| Crystal | Space group | Theory | Result |
|---|---|---|---|
| triclinic Ti5Li3Na5O14 | P1, No. 1 | r2SCAN shifted to the HSE06 gap | optical absorption edge at 1 μm⁻¹ (direct transitions only) 4.99 eV; calculated energy difference ΔE (absorption onset minus band gap) 0.11 eV; optical absorption edge at 10 μm⁻¹ (direct transitions only) 5.06 eV; linear absorption coefficient (direct transitions, 589 nm) 0.00 per μm; ideal PCE at 0.5 μm absorber thickness (direct transitions only) 0.0 % |
| triclinic AuPbF4 | P-1, No. 2 | r2SCAN+rVV10 | heat of formation -1.8 eV/atom |
| orthorhombic La2GeB2O8 | Pbcn, No. 60 | DFT-r2SCAN | effective electron mass in the b direction 1.1 m₀; electron effective mass along [001] 1.1 m₀; effective mass of electrons along the crystallographic a axis 3.0 m₀ |
| monoclinic GaK3S3 | C2/m, No. 12 | r2SCAN+rVV10 | electron DOS mass m_de 0.36 m₀; 300 K effective density of conduction-band states N_C 5.4e+18 cm⁻³; energy offset of the second conduction band from the first 0.86 eV; hole effective mass m_h* 3.9 m₀; effective hole mass for density of states calculations 3.1 m₀; hole effective density of states (Nv) at 300 K 1.4e+20 cm⁻³ |